free pair of neutral arsenic and molybdenum atoms, head-on impact, CM-frame energies, lowest electronic state obtained; scalar-relativistic ωB97M-V (remark: not checked against measurements); minimum approach distance at an energy of 1 eV 1.817 angstrom; minimum approach distance at an energy of 3 eV 1.736 angstrom; minimum approach distance at an energy of 10 eV 1.583 angstrom; minimum approach distance at an energy of 30 eV 1.379 angstrom; minimum approach distance at an energy of 100 eV 1.109 angstrom; minimum approach distance at an energy of 300 eV 0.859 angstrom
Al3O3N glass, reaction Al-O + H2O → Al-OH + H-O of one molecule with one Al-O bond, one 1.74 Å bond picked for low TS energy and forming Al–O–Al angles of 117° and 126°, with 3 O and 1 N on the attacked Al and 3 Al on the leaving O; r2SCAN+rVV10 (remark: barely checked against measurements; a learned potential made the glass; other bonds change too; probably about 0.2 eV too low, to judge by coupled cluster on molecules; the search is unsure in glasses with a metal; the attacked bond doesn't fully break); ΔE‡ (relative to the separated gas molecule and glass) 0.25 eV
bare monoclinic HfO2(-111), surface O atom (bonded to 2 Hf, and to Si of the adsorbate; 0.2 Å above the adsorbate-free surface's top heavy atom) beside reacted Si2Cl6 (split into Cl4Si2 (on Hf and O) and 2 × Cl (on Hf)), coverage 0.76 per nm²; r2SCAN+rVV10 (remark: other products may be lower); shortest O–Hf bond length 2.21 angstrom; maximum bond distance r_max(O–Hf) 2.28 angstrom; length of the O-Si bond to the adsorbed species 1.61 angstrom
(100) surface of Si0.5Ge0.5 in the 2×1 reconstruction with one Cl at each end of every dimer, etch step (*Ge)2(*GeCl)SiCl + HCl(g) → (*Ge)(*GeCl)SiCl2 + *GeH (HCl breaking the Si-Ge back bond), attack on the 2.38 Å bond of the Si with pre-reaction bonds to Cl (2.04 Å) and Ge (2.38, 2.39, 2.46 Å), in a cell of 1.22 nm²; HSE06-D3(BJ)//r2SCAN+rVV10 (remark: not checked against measurements; one random arrangement of the alloy); energy of adsorption before reaction (negative = favourable) -0.17 eV; energy of reaction (infinitely separated reactants to product) 0.34 eV; net energy change from non-interacting reactants to product at the preferred site among those tested 0.15 eV
amorphous HfO2/amorphous In2O3 heterostructure, In atom (bonded to 4 O at 2.00 to 2.09 Å; 3.4 Å into the amorphous In2O3 from the interface) in a stack; PBEsol ΔSCF on HSE06 geometries (remark: atoms' shifts narrowly missed their lab check; one small model of the interface); In 3d core-electron binding energy shift (ΔCEBE), with the a-In2O3 interior average set to zero 0.20 eV; ΔEB(In 3d, initial state) relative to the amorphous In2O3 interior mean 0.22 eV; final-state part of the In 3d CLS (vs. a-In2O3 interior mean) -0.02 eV
zinc-blende gallium monoarsenide, Se atom occupying an As lattice site; DD-RSH-CAM (remark: this method missed its lab check); maximum stable charge state 1 e; minimum stable charge q_min 0.00 e
wurtzite ZnO alloyed with Li and Al at 16.7% and 16.7% of the cation sites, respectively, zero pressure, one Zn32Li8Al8O48 SQS, single-domain state; hybrid DFT (HSE06) (remark: not checked against measurements); piezoelectric stress constant e33 1.10 C/m²; piezoelectric stress constant e31 -0.45 C/m²; piezoelectric stress constant e15 -0.40 C/m²; thin-film piezoelectric stress constant e31,f (clamped) -0.95 C/m²
charge-compensated Ga-doped tetragonal ZrO2 (P42/nmc) with Ga on 12.5% of cation sites and vacancies on 3.12% of O sites, εxx = εyy = -2% referred to the polar phase's (001) plane, this phase's own lowest-energy orientation, one SQS realization, Zr28Ga4O62; DFT-PBEsol (remark: not checked against measurements; the tetragonal cell is distorted, and is tetragonal only on average); ⟨ε∞⟩ 5.41
free pair of neutral lithium and rhenium atoms, in the lowest electronic state located; scalar-relativistic r2SCAN; energy of the next electron configuration found above the lowest at 1.5 Å separation 0.09 eV; energy of the next electron configuration found above the lowest at 1.6 Å separation 0.29 eV; energy of the next electron configuration found above the lowest at 1.8 Å separation 0.72 eV; energy of the next electron configuration found above the lowest at 2 Å separation 0.45 eV; energy of the next electron configuration found above the lowest at 2.2 Å separation 0.30 eV
(Sc, Nb) co-doped CaTiO3 perovskite (1 Sc and 1 Nb on Ti sites per 8 f.u.), stress-free P1 cell, most stable ordering found, pseudocubic frame with a ≤ b ≤ c, single-domain state at 0 K, strain held fixed; DFT-PBEsol (remark: the same calculation in r2SCAN+rVV10 missed its lab check; seems to include a switch that may be irreversible; the cell is polar, so this may be a frozen ferroelectric's response; r2SCAN+rVV10 overestimates undoped CaTiO3's permittivity); effective dielectric constant along the a axis over a ±1 MV/cm field range 157; induced polarization P_ind (1 MV/cm, E ∥ a, stiffer sense) 11.57 μC cm⁻²; energy stored per unit volume at 1 MV/cm along a, in the less easily polarised sense 2.92 J/cm³; field-induced polarization along a at 1 MV/cm (softer sense) 16.09 μC cm⁻²; capacitive energy density at an a-axis electric field of 1 MV/cm with the softer polarity 5.03 J/cm³
Heusler Ru2NbAl; r2SCAN+SOC + Boltzmann transport (remark: the same calculation in r2SCAN missed its lab check; it has a gap in HSE06, so may be no metal); intrinsic (phonon-limited) resistivity ρ at 295 K 49.3 uOhm cm; intrinsic (phonon-limited) resistivity ρ at 373 K 59.5 uOhm cm; intrinsic (phonon-limited) resistivity ρ at 673 K 85.4 uOhm cm
a-GaZnO (Ga:Zn = 1:1), Ga atom (bonded to 4 O; 3.67 Å from the defect) at an O vacancy (charge +2; the missing O was bonded to 1 Ga and 3 Zn; nearest metals Ga at 2.1 Å, Zn at 2.2 Å, Zn at 2.2 Å, Zn at 2.2 Å and Ga at 3.0 Å); HSE06 on r2SCAN geometries (remark: such values missed their lab check; a learned potential made the glass; includes a lasting rearrangement of the glass); gallium-71 quadrupolar coupling C_Q 22.4 MHz
the aqueous cleavage of the Si-N bond of Si(OH)3-NH2 (a cluster model of silicon nitride) by OH⁻, 1 further explicit water, etchant at 1 mol/L, associative path; ωB97M-V/SMD//B3LYP-D4 (remark: this method missed its lab check; with so few waters the separated reactants lie too high, so the etchant seems too reactive); product-complex free energy at 25 °C, referenced to the free reactants -64.4 kJ/mol
polar o-ZrO2 with 3.12% of the cations replaced by Mg and 1.56% of the O sites left vacant as compensation, film orientation (001), biaxial strain -1%, one Zr31MgO63 SQS, switching path: uniform, via Pbcm, oxygen through the cation planes; r2SCAN+rVV10 (remark: this method missed its lab check; real films switch at far lower fields); forward intrinsic coercive field (maximum-slope estimate from the switching path) 13.8 MV/cm; intrinsic coercive field from the maximum slope of the switching path, backward 13.8 MV/cm
amorphous SiO2 surface with an OH density of 4.1 nm⁻², reaction CHO2* + H2O → HCOOH + OH* at a full inhibitor layer of HCOOH (bound by HCOOH + OH* → CHO2* + H2O; 4.1 per nm²), simulation cell cross-section 1.45 nm²; HSE06-D3(BJ)//r2SCAN+rVV10 (remark: r2SCAN+rVV10 missed its lab check on layers' densities and losses; one patch of a glass that a learned potential made; the reference surface relaxed to a lower form; the slab has a lower form); transition-state energy relative to the adsorbed state 0.38 eV; transition-state energy referenced to the reactants at infinite separation -0.17 eV; reaction energy before product desorption, relative to the separated reactants -0.77 eV; reaction energy including product desorption, relative to the separated reactants -0.29 eV; E_des of the gaseous product 0.48 eV
Ni adatom on free-standing graphene with a hexavacancy (one six-membered ring missing) whose 6 rim atoms are replaced by O; rev-vdW-DF2 on r2SCAN+rVV10 geometries (remark: not checked against measurements; the saddle is unconfirmed; assumes that the spin changes freely); trans-sheet penetration energy barrier measured from the as-landed position 1.41 eV; energy barrier for passing through the monolayer from its lowest-energy site 1.14 eV